formula & space group & system & method & percent of heat-carrying phonon scattering due to four-phonon processes & off-diagonal contribution to lattice thermal conductivity in percent \\
\hline
CsCdP3O9 & Pnma, #62 & T/K = 300 & r²SCAN & 7 & 34 \\